Computed values

Calculations on COOH on EtCp-precovered Ru(10-15) (1.8 EtCp/nm²) (1.69 nm² cell) with optB88-vdW//rev-vdW-DF2 (remark: the same calculation in rev-vdW-DF2 missed its lab check on clean surfaces) yield a formation energy referenced to gas-phase H2O, CH4 and H2 of 0.59 eV.
Calculations on the SiH2N(CH3)2 adsorbate on the silicon-terminated (111) face of C54-structured TiSi2 already covered by 8.8 additional silicon atoms per square nanometer (1.36 nm² cell) with RPBE//rev-vdW-DF2 (remark: the same calculation in rev-vdW-DF2 missed its lab check on clean surfaces) yield an E_f (vs. CH4(g), NH3(g), SiH4(g), H2(g)) of 1.81 eV and a weakening of adsorption relative to the clean surface (positive if weaker) of 0.05 eV.
Calculations on atomic P adsorbed on Rh(100) with RPBE//rev-vdW-DF2 (remark: the same calculation in rev-vdW-DF2 missed its lab check) yield a formation energy w.r.t. PH3(g) + H2(g) of -2.50 eV.
Calculations on an O vacancy near the interface of amorphous HfO2 on single-layer WSe2 (6.3 Å into the amorphous HfO2 from interface 1, at a site bonded to 3 Hf, Fermi level at the VBM of monolayer WSe2, against O2 molecules) with HISS (remark: one site in one model; a nearby site is lower; a lower state of another sort isn't counted; includes a wider rearrangement of the stack; not converged with the cell's size; a lower structure may be missing; not checked against measurements) yield a formation energy of the defect with charge q = +2 of 2.15 eV.
With rev-vdW-DF2, we obtain for SiH2Cl on Si-terminated CoSi2(111) with 0.7 iPr-DAD nm⁻² preadsorbed (1.49 nm² cell, iPr-dad: 1,4-diisopropyl-1,4-diazabutadiene) (remark: this method missed its lab check on clean surfaces) a formation energy referenced to gas-phase SiH4, HCl and H2 of -1.91 eV.
With rev-vdW-DF2, we obtain for CCCH2CH2CHO adsorbed on Ir(100) (remark: this method missed its lab check) a formation energy referenced to gas-phase CH4, H2O and H2 of 3.99 eV.
With rev-vdW-DF2, we obtain for Ru(Me-amd)2 adsorbed on Al/Ru-terminated RuAl(110) (Me-amd: N,N'-dimethylacetamidinate) (remark: this method missed its lab check) a formation energy referenced to solid Ru and gas-phase CH4, NH3 and H2 of 6.40 eV.
Calculations on interstitial F in amorphous In-Ga-Zn oxide (In:Ga:Zn = 1:1:4) (at a site where it rests at charge -1 as a fluoride ion, with F bonded to Zn at 2.12 Å, In at 2.20 Å, In at 2.45 Å, Fermi level at the conduction band minimum, against ½F2) with DD-PBE0 (remark: a learned potential made the glass; not checked against measurements; one site in one model) yield a formation energy at charge -1 of -4.00 eV.